[r2SCAN meta-GGA] indium antimonate (P2_1/c), no spin: E_form = -1.72 eV atom⁻¹